Relaxed structures from a DFT study of Cd on Zn's site at the threading screw (c-type) dislocation in ZnO (P63mc)

They can include metastable forms and reference structures, such as a clean host or a free molecule. Learned potentials proposed many of the starting structures, and made any amorphous part.

The defect in the dipole's cell (CdO336Zn335, charge +1, net moment 0.9 μB), relaxed in r2SCAN:
672
Lattice="17.7143 -19.567 2.6031 20.9673 19.567 -2.603 0 0 10.4225" pbc="T T T"
O 27.651 12.123 -1.486
O 18.034 12.13 -1.361
O 24.447 12.136 -1.287
O 16.408 14.928 -1.305
O 21.231 12.137 -1.244
O 19.603 14.972 -1.112
O 22.835 14.957 -1.079
Zn 14.754 10.248 -1.038
Zn 27.702 10.244 -0.913
Zn 16.393 7.486 -0.845
Zn 26.078 7.451 -0.784
Zn 18.002 10.247 -0.773
Zn 16.366 13.008 -0.815
O 21.197 17.766 -0.8
Zn 19.607 7.444 -0.665
Zn 21.228 10.251 -0.664
Zn 24.465 10.253 -0.712
Zn 26.094 13.045 -0.697
Zn 17.983 4.657 -0.58
Zn 24.458 4.662 -0.553
Zn 22.843 7.454 -0.644
Zn 22.849 13.048 -0.578
Zn 19.609 13.056 -0.614
Zn 21.219 4.66 -0.485
Zn 17.962 15.844 -0.473
Zn 21.223 15.837 -0.369
Zn 19.606 1.883 -0.24
Zn 22.83 1.881 -0.233
O 35.664 1.881 -0.236
O 5.138 4.66 -0.1
Zn 24.376 -0.889 0.134
Zn 1.892 0.901 0.117
Zn 5.124 0.892 0.107
O 8.309 4.784 0.095
Zn 14.579 -0.886 0.18
Zn 27.496 -0.804 0.222
Zn 8.319 0.848 0.196
Zn 37.339 0.895 0.173
O 32.397 1.881 0.197
O 9.769 2.135 0.179
O 34.087 4.675 0.233
O 29.002 -2.082 0.323
Zn 34.113 0.847 0.338
O 9.997 7.475 0.434
Zn 16.335 -3.662 0.516
Zn 6.738 3.668 0.509
O 11.449 -4.648 0.617
Zn 26.016 -3.672 0.601
O 11.649 4.657 0.611
O 11.601 10.285 0.596
Zn 30.721 -1.404 0.66
O 30.833 4.642 0.701
O 30.909 -4.634 0.791
Zn 11.539 1.546 0.757
O 13.216 7.479 0.801
Zn 13.122 -3.585 0.856
Zn 9.832 3.929 0.935
Zn 8.288 6.587 0.869
O 29.248 7.447 0.91
O 14.812 10.282 0.943
Zn 27.598 -6.563 0.994
Zn 32.562 3.749 0.989
O 8.278 -4.614 1.093
Zn 29.115 -3.883 1.126
O 29.222 1.826 1.094
O 13.444 2.001 1.082
O 14.834 4.703 1.143
O 16.427 7.475 1.134
O 27.635 10.243 1.066
Zn 11.565 -6.497 1.244
O 9.955 -1.713 1.209
O 27.616 4.647 1.169
Zn 11.541 6.533 1.231
O 26.024 7.448 1.195
O 18.025 10.277 1.204
O 16.412 13.091 1.16
O 32.465 -1.866 1.295
Zn 31.003 1.221 1.29
Zn 30.922 6.514 1.346
O 19.613 7.439 1.313
O 22.822 7.448 1.336
O 21.222 10.273 1.314
O 24.429 10.275 1.267
O 26.04 13.092 1.285
Zn 9.954 -9.322 1.382
Zn 30.849 -6.528 1.384
O 5.098 -4.614 1.414
O 17.991 4.613 1.4
O 24.424 4.629 1.43
Zn 13.137 9.344 1.409
O 19.621 13.105 1.364
O 22.828 13.091 1.4
Zn 9.972 -3.689 1.511
O 21.209 4.619 1.495
Zn 29.307 9.319 1.538
O 18.003 15.928 1.506
Zn 8.352 -6.509 1.617
O 6.709 -1.81 1.587
O 26.045 1.842 1.63
Zn 29.3 3.756 1.574
Zn 14.739 12.13 1.595
O 21.218 15.899 1.609
O 16.349 1.771 1.662
O 19.585 1.807 1.742
O 22.827 1.811 1.749
Zn 13.148 3.831 1.661
Zn 27.688 6.545 1.708
Zn 14.754 6.59 1.665
Zn 16.369 9.347 1.724
Zn 32.422 -3.786 1.756
O 3.488 -1.808 1.757
O 35.615 -1.767 1.781
Zn 26.062 9.32 1.805
Zn 27.668 12.083 1.753
Zn 17.972 6.519 1.908
Zn 24.448 6.531 1.949
Zn 19.602 9.317 1.903
Zn 22.835 9.326 1.934
Zn 17.991 12.123 1.868
Zn 24.456 12.125 1.945
Zn 16.366 14.901 1.881
Zn 6.76 -3.74 2.012
Zn 16.332 3.723 1.996
Zn 26.068 3.766 2.045
Zn 21.213 6.523 2.009
Zn 21.217 12.123 1.987
O 17.911 -0.993 2.079
O 21.178 -0.98 2.071
O 24.421 -0.98 2.115
O 1.881 0.978 2.099
O 5.141 0.984 2.095
Zn 19.593 14.921 2.123
Zn 3.508 -3.734 2.188
O 14.551 -1.049 2.213
O 27.547 -0.888 2.172
O 8.363 1.015 2.197
Zn 27.69 1.027 2.248
O 37.302 0.984 2.155
Zn 19.579 3.733 2.175
Zn 22.826 3.735 2.184
Zn 22.837 14.912 2.152
Zn 8.262 -0.922 2.281
Zn 11.06 -0.636 2.262
Zn 14.628 0.959 2.285
O 34.011 1.006 2.333
O 19.571 -3.756 2.365
O 22.829 -3.754 2.397
Zn 33.901 -0.981 2.437
Zn 21.213 17.697 2.421
O 19.602 -14.911 2.451
O 16.317 -3.756 2.495
Zn 1.876 -0.952 2.51
Zn 5.123 -0.957 2.452
Zn 37.282 -0.957 2.523
Zn 17.955 0.946 2.451
Zn 21.201 0.951 2.481
Zn 24.453 0.961 2.456
O 6.761 3.76 2.499
O 16.345 -14.911 2.555
O 17.977 -12.129 2.64
O 21.222 -12.115 2.61
O 19.594 -9.325 2.644
O 17.966 -6.532 2.609
O 21.207 -6.529 2.562
O 26.096 -3.723 2.591
O 24.436 -12.064 2.734
O 22.829 -9.3 2.685
O 24.464 -6.52 2.68
O 11.549 1.124 2.701
O 14.737 -12.111 2.823
O 16.358 -9.339 2.756
O 14.724 -6.576 2.813
O 13.074 -3.8 2.844
Zn 16.28 -1.808 2.846
Zn 19.547 -1.832 2.795
Zn 22.788 -1.83 2.82
O 30.976 -0.211 2.751
Zn 3.514 1.829 2.82
O 8.356 6.577 2.845
O 26.086 -9.301 2.886
Zn 6.729 1.829 2.921
O 9.956 3.855 2.886
Zn 17.999 -15.88 3.034
Zn 21.225 -15.885 3.005
O 13.107 -9.324 3.02
O 27.701 -6.49 2.974
Zn 26.015 -1.783 2.963
Zn 35.724 1.805 2.976
O 32.468 3.764 2.974
O 11.487 -12.122 3.139
Zn 17.966 -4.624 3.118
Zn 21.19 -4.626 3.066
O 29.344 -3.719 3.087
Zn 5.114 4.639 3.12
Zn 14.785 -15.891 3.217
Zn 19.612 -13.079 3.193
Zn 22.825 -13.076 3.24
Zn 19.595 -7.443 3.231
O 11.492 -6.511 3.224
Zn 24.426 -4.614 3.167
Zn 9.825 1.925 3.226
O 11.604 6.506 3.213
Zn 16.389 -13.076 3.3
Zn 18.001 -10.271 3.307
Zn 21.212 -10.258 3.273
Zn 16.393 -7.459 3.35
Zn 22.811 -7.421 3.269
Zn 14.77 -4.675 3.314
O 30.856 6.488 3.329
Zn 24.414 -10.217 3.401
O 9.889 -9.316 3.361
O 30.936 -6.469 3.369
Zn 13.188 -1.937 3.407
Cd 29.293 -1.565 3.365
O 30.81 1.148 3.423
Zn 8.262 4.69 3.4
Zn 34.175 4.668 3.444
O 13.207 9.307 3.388
Zn 14.78 -10.25 3.492
Zn 26.028 -7.425 3.472
Zn 27.614 -4.601 3.513
O 9.765 -3.838 3.48
Zn 32.691 1.901 3.469
O 29.251 9.299 3.519
Zn 13.178 -13.042 3.555
Zn 13.168 -7.45 3.646
O 8.252 -6.549 3.597
O 13.145 3.591 3.629
O 29.221 3.702 3.573
O 14.79 6.466 3.639
O 14.823 12.12 3.571
Zn 27.646 -10.228 3.665
O 27.637 6.501 3.69
Zn 9.93 7.459 3.652
O 16.414 9.293 3.701
O 27.634 12.102 3.732
Zn 11.56 -10.258 3.798
Zn 29.246 -7.416 3.799
Zn 11.543 -4.623 3.816
O 32.525 -3.595 3.751
O 26.034 9.303 3.783
Zn 11.541 10.271 3.829
O 18.038 12.111 3.843
Zn 11.481 4.648 3.865
Zn 30.939 4.628 3.928
O 18.006 6.466 3.887
O 24.438 6.466 3.929
O 19.63 9.289 3.881
O 22.837 9.3 3.912
O 24.446 12.136 3.924
O 16.449 14.936 3.855
Zn 9.952 -7.455 4.012
Zn 30.834 -4.634 4.024
O 6.68 -3.647 4.001
O 11.343 -1.376 3.972
O 16.375 3.647 3.974
O 26.055 3.626 4.031
O 21.226 6.477 3.986
Zn 13.125 7.448 4.049
O 21.235 12.126 3.966
Zn 29.312 7.44 4.136
O 19.623 14.952 4.104
O 22.847 14.954 4.132
O 3.466 -3.671 4.168
O 19.598 3.674 4.152
O 22.826 3.667 4.162
Zn 14.753 10.242 4.178
Zn 9.555 -2.143 4.35
O 8.178 -0.789 4.262
O 27.643 0.721 4.3
O 14.617 0.839 4.284
Zn 12.78 1.731 4.346
Zn 29.096 1.955 4.348
Zn 14.692 4.614 4.335
Zn 27.691 10.225 4.308
Zn 8.274 -4.763 4.377
O 5.06 -0.875 4.431
O 34.035 -0.82 4.45
O 17.941 0.889 4.427
O 24.44 0.866 4.438
Zn 27.672 4.686 4.398
Zn 16.354 7.432 4.362
Zn 26.064 7.452 4.431
Zn 17.989 10.228 4.432
Zn 16.382 13.023 4.378
O 21.231 17.762 4.404
O 1.854 -0.884 4.489
O 37.306 -0.869 4.504
O 21.2 0.891 4.459
Zn 19.593 7.432 4.543
Zn 21.222 10.24 4.546
Zn 24.458 10.254 4.5
Zn 26.089 13.053 4.516
Zn 5.106 -4.652 4.64
Zn 17.943 4.637 4.633
Zn 22.839 7.441 4.567
Zn 19.609 13.038 4.597
Zn 22.848 13.046 4.634
Zn 21.207 4.648 4.723
Zn 24.46 4.636 4.66
Zn 17.986 15.83 4.737
Zn 32.565 -2.013 4.822
O 16.347 -1.877 4.834
O 19.594 -1.876 4.775
O 22.864 -1.881 4.802
O 3.525 1.877 4.801
Zn 16.245 1.856 4.792
Zn 21.235 15.834 4.837
Zn 6.68 -1.87 4.911
Zn 35.68 -1.856 4.948
Zn 26.086 1.825 4.873
O 6.823 1.866 4.906
O 17.976 -15.815 5.014
O 21.227 -15.815 4.986
O 21.222 -4.649 5.047
Zn 3.476 -1.878 4.994
O 26.203 -1.867 4.959
Zn 19.56 1.872 4.96
Zn 22.824 1.867 4.975
O 35.656 1.877 4.964
O 17.963 -4.651 5.097
O 5.161 4.647 5.103
O 14.726 -15.826 5.196
O 19.606 -13.035 5.172
O 22.847 -13.021 5.221
O 19.598 -7.442 5.21
O 22.851 -7.424 5.249
O 24.502 -4.64 5.152
O 10.15 1.886 5.157
O 16.354 -13.037 5.279
O 17.989 -10.257 5.285
O 21.225 -10.232 5.252
O 16.379 -7.488 5.327
O 14.786 -4.774 5.293
Zn 17.975 -0.889 5.3
Zn 21.218 -0.902 5.296
Zn 24.485 -0.904 5.33
Zn 1.9 0.905 5.328
Zn 5.159 0.895 5.323
O 24.466 -10.206 5.377
O 26.113 -7.416 5.449
O 13.323 -2.126 5.38
Zn 14.777 -0.844 5.398
Zn 8.499 0.888 5.402
Zn 37.335 0.901 5.391
O 32.487 2.021 5.427
O 8.414 4.657 5.37
O 34.112 4.72 5.424
Zn 17.987 -17.738 5.452
O 13.12 -13.019 5.533
O 14.733 -10.239 5.471
O 27.805 -4.589 5.488
O 27.71 -10.232 5.642
O 13.099 -7.46 5.629
Zn 19.595 -3.677 5.596
Zn 22.835 -3.685 5.622
Zn 27.824 -0.943 5.569
Zn 34.108 0.859 5.58
O 10.009 7.453 5.631
Zn 19.613 -14.936 5.683
Zn 16.361 -3.662 5.707
O 29.742 -1.658 5.664
Zn 6.753 3.665 5.74
Zn 16.394 -14.937 5.786
Zn 21.216 -12.113 5.841
O 11.497 -10.264 5.779
O 29.343 -7.432 5.777
Zn 17.993 -6.48 5.836
Zn 21.21 -6.478 5.795
O 11.443 -4.646 5.813
Zn 26.076 -3.675 5.812
O 11.637 4.65 5.837
O 11.6 10.254 5.808
Zn 18.006 -12.132 5.873
Zn 19.606 -9.298 5.876
Zn 22.816 -9.28 5.92
Zn 24.441 -6.473 5.912
O 30.822 4.633 5.924
Zn 24.409 -12.082 5.978
Zn 16.406 -9.332 5.994
O 9.878 -7.466 5.995
O 31.007 -4.625 5.997
Zn 11.552 -1.536 5.962
O 13.205 7.45 6.025
Zn 14.796 -12.111 6.053
Zn 26.047 -9.282 6.112
Zn 14.811 -6.576 6.066
Zn 13.262 -3.92 6.133
Zn 9.965 3.59 6.077
Zn 8.338 6.497 6.062
O 29.242 7.462 6.118
Zn 27.675 -6.457 6.182
Zn 29.341 -3.582 6.245
O 14.811 10.257 6.155
Zn 13.167 -9.324 6.251
O 9.645 -1.993 6.293
Zn 30.905 1.618 6.339
O 29.039 1.963 6.316
Zn 32.614 3.857 6.267
O 14.812 4.618 6.307
O 16.411 7.442 6.338
O 27.651 10.284 6.287
Zn 11.566 -12.129 6.373
Zn 11.554 -6.522 6.427
O 8.259 -4.694 6.352
O 13.135 1.72 6.414
O 27.581 4.697 6.377
O 26.018 7.477 6.409
O 18.034 10.235 6.409
O 16.455 13.01 6.354
Zn 11.526 6.5 6.467
Zn 30.915 6.529 6.55
O 19.619 7.428 6.522
O 22.828 7.446 6.546
O 21.231 10.266 6.525
O 24.435 10.287 6.478
O 26.059 13.107 6.495
Zn 9.955 -9.332 6.593
Zn 30.861 -6.502 6.62
O 5.1 -4.606 6.62
O 17.991 4.617 6.616
O 24.43 4.618 6.639
Zn 13.14 9.318 6.619
O 19.635 13.086 6.577
O 22.842 13.093 6.612
O 32.571 -1.781 6.732
Zn 13.119 3.696 6.724
O 21.216 4.617 6.704
O 18.03 15.904 6.725
O 16.377 1.814 6.789
Zn 14.742 6.512 6.838
Zn 29.312 9.335 6.751
Zn 14.751 12.113 6.786
O 21.244 15.895 6.817
Zn 8.34 -6.582 6.866
Zn 9.946 -3.823 6.868
O 6.741 -1.765 6.884
O 35.724 -1.794 6.939
O 19.591 1.812 6.943
O 26.06 1.777 6.86
Zn 29.248 3.859 6.876
Zn 27.675 6.584 6.939
Zn 16.367 9.316 6.925
Zn 32.482 -3.794 7.006
O 3.504 -1.802 6.976
O 22.831 1.806 6.958
Zn 26.075 9.35 7.019
Zn 17.972 6.522 7.116
Zn 19.617 9.302 7.115
Zn 22.848 9.324 7.142
Zn 18.024 12.071 7.083
Zn 16.462 14.782 7.144
Zn 6.761 -3.718 7.212
Zn 16.332 3.743 7.217
Zn 26.07 3.726 7.233
Zn 21.221 6.519 7.217
Zn 24.456 6.524 7.155
Zn 21.238 12.116 7.198
Zn 24.477 12.137 7.155
O 17.948 -0.982 7.288
O 21.203 -0.979 7.278
O 24.456 -0.995 7.309
Zn 30.905 -0.896 7.27
O 1.896 0.983 7.311
O 5.17 0.997 7.307
Zn 19.63 14.903 7.329
O 17.968 -17.684 7.434
Zn 3.515 -3.73 7.406
O 14.729 -1.009 7.398
O 37.312 0.987 7.374
O 8.532 1.052 7.437
Zn 19.583 3.736 7.377
Zn 22.83 3.731 7.394
Zn 22.866 14.914 7.362
Zn 8.466 -0.956 7.505
Zn 12.024 0.65 7.468
Zn 14.825 0.928 7.485
Zn 27.685 0.923 7.509
O 19.586 -3.752 7.577
O 22.836 -3.763 7.602
O 27.758 -1.082 7.55
Zn 17.964 0.959 7.646
O 34.054 1.025 7.556
Zn 21.26 17.686 7.641
O 19.611 -14.914 7.663
O 16.336 -3.755 7.697
Zn 37.34 -0.954 7.746
Zn 1.896 -0.947 7.726
Zn 5.138 -0.942 7.678
Zn 34.151 -0.929 7.673
Zn 24.441 0.945 7.677
Zn 21.201 0.951 7.687
O 6.773 3.758 7.719
O 16.351 -14.91 7.766
O 21.231 -12.127 7.821
O 17.972 -6.537 7.816
O 21.211 -6.537 7.773
O 26.076 -3.789 7.785
O 17.982 -12.13 7.851
O 19.599 -9.331 7.855
O 22.837 -9.327 7.897
O 24.454 -6.544 7.889
O 11.544 -1.114 7.902
O 14.749 -12.095 8.031
O 24.47 -12.121 7.953
O 16.365 -9.336 7.971
O 14.744 -6.567 8.042
Zn 19.575 -1.828 8.009
Zn 22.808 -1.839 8.023
Zn 3.536 1.836 8.024
O 8.366 6.577 8.037
O 26.08 -9.341 8.088
O 13.138 -3.848 8.085
Zn 26.009 -1.853 8.133
Zn 16.363 -1.824 8.12
O 30.82 0.993 8.147
Zn 6.805 1.811 8.07
O 10.014 3.804 8.065
Zn 18.004 -15.878 8.246
Zn 21.238 -15.884 8.215
O 13.109 -9.317 8.23
O 27.687 -6.579 8.155
O 29.301 -3.848 8.219
Zn 35.742 1.836 8.202
O 32.48 3.722 8.228
Zn 17.985 -4.63 8.319
Zn 21.199 -4.633 8.278
Zn 5.126 4.627 8.343
Zn 14.784 -15.888 8.415
Zn 19.616 -13.083 8.406
O 11.49 -12.113 8.355
Zn 19.6 -7.449 8.443
O 11.491 -6.495 8.41
Zn 24.409 -4.643 8.396
Zn 13.267 -1.917 8.423
O 11.6 6.515 8.448
Zn 16.392 -13.075 8.511
Zn 22.833 -13.091 8.455
Zn 18.006 -10.274 8.522
Zn 21.213 -10.269 8.485
Zn 22.807 -7.447 8.481
Zn 8.319 4.678 8.537
O 30.855 6.479 8.529
Zn 24.421 -10.264 8.605
O 9.891 -9.293 8.574
Zn 16.41 -7.463 8.577
O 30.922 -6.507 8.597
Zn 14.834 -4.679 8.6
Zn 32.553 1.783 8.62
Zn 9.898 1.941 8.626
O 13.206 9.319 8.599
Zn 14.784 -10.238 8.708
Zn 26.012 -7.468 8.671
Zn 27.588 -4.701 8.672
O 13.322 3.843 8.694
Zn 34.178 4.645 8.68
O 29.255 9.296 8.729
Zn 13.194 -13.011 8.777
Zn 13.168 -7.441 8.847
O 8.305 -6.456 8.841
O 9.95 -3.58 8.837
Zn 29.063 -2.01 8.758
O 29.245 3.647 8.84
O 14.84 6.554 8.819
O 14.817 12.124 8.77
Zn 27.643 -10.257 8.872
O 27.649 6.483 8.915
Zn 9.923 7.45 8.873
O 16.428 9.331 8.905
Zn 11.559 -10.245 9.013
Zn 29.238 -7.448 9.016
O 32.632 -3.875 8.95
Zn 11.545 4.628 9.036
O 26.045 9.308 8.996
Zn 11.53 10.25 9.038
Zn 11.614 -4.637 9.067
O 30.974 -1.474 9.126
Zn 30.947 4.62 9.139
O 18.02 6.482 9.098
O 24.439 6.485 9.134
O 19.634 9.3 9.094
O 22.839 9.31 9.122
Zn 9.971 -7.435 9.245
Zn 30.825 -4.643 9.224
O 6.719 -3.641 9.19
O 11.741 1.375 9.185
O 16.408 3.651 9.207
O 26.039 3.669 9.214
O 21.233 6.485 9.196
Zn 13.14 7.456 9.241
O 3.499 -3.671 9.384
O 19.619 3.677 9.357
O 22.831 3.677 9.373
Zn 29.321 7.437 9.352
Zn 8.406 -4.604 9.543
O 8.481 -0.835 9.504
O 14.903 0.792 9.466
O 27.65 0.84 9.497
Zn 29.386 1.775 9.45
Zn 6.745 -7.426 9.563
Zn 10.328 -1.721 9.562
O 18.02 0.878 9.625
Zn 13.529 2.146 9.56
Zn 27.697 4.647 9.61
Zn 14.815 4.766 9.59
Zn 32.756 -2.111 9.689
O 1.898 -0.892 9.706
O 5.154 -0.886 9.655
O 37.35 -0.885 9.728
O 34.191 -0.834 9.663
O 21.221 0.889 9.666
O 24.443 0.88 9.656
Zn 5.157 -4.634 9.853
Zn 6.854 -1.851 10.012
O 19.542 -1.879 9.99
O 22.789 -1.888 10.002
O 3.506 1.88 10.006
O 16.253 -1.865 10.104
O 25.995 -1.912 10.102
O 6.748 1.882 10.06
Zn 16.405 1.873 10.112
Zn 26.076 1.899 10.064
O 17.98 -15.809 10.225
O 21.233 -15.809 10.194
Zn 3.543 -1.873 10.197
Zn 35.758 -1.901 10.227
O 21.187 -4.654 10.258
O 17.924 -4.648 10.302
O 14.734 -15.808 10.396
O 19.598 -13.03 10.384
O 22.839 -13.034 10.433
O 19.573 -7.44 10.422
O 24.443 -4.661 10.375
O 12.924 -1.884 10.354
O 16.352 -13.028 10.49
O 17.968 -10.241 10.499
O 21.209 -10.236 10.463
O 22.821 -7.438 10.459
Zn 17.918 -0.891 10.518
Zn 21.164 -0.899 10.511
O 24.442 -10.232 10.582
O 16.333 -7.447 10.552
O 14.671 -4.654 10.569
Zn 18.002 -17.73 10.66
O 14.723 -10.237 10.685
O 26.05 -7.479 10.651
O 27.63 -4.747 10.656
O 13.117 -13.036 10.753
O 13.081 -7.453 10.827
Zn 19.565 -3.681 10.807
Zn 22.796 -3.684 10.838
Zn 19.619 -14.932 10.894
O 27.696 -10.245 10.854
Zn 16.399 -14.927 10.996
O 11.494 -10.262 10.991
O 29.308 -7.451 11.001
Zn 21.19 -6.481 11.007
Zn 18.001 -12.119 11.084
Zn 21.214 -12.117 11.054
Zn 19.595 -9.296 11.089
Zn 22.804 -9.292 11.129
Zn 17.973 -6.474 11.054
Zn 24.413 -6.49 11.121
Zn 24.411 -12.108 11.178
Zn 16.384 -9.303 11.204
O 9.887 -7.451 11.221
Zn 14.79 -12.11 11.268
Zn 26.018 -9.329 11.328
Zn 14.752 -6.494 11.261
Zn 13.161 -9.309 11.462
Zn 11.562 -12.131 11.581
O 17.967 -17.685 12.641
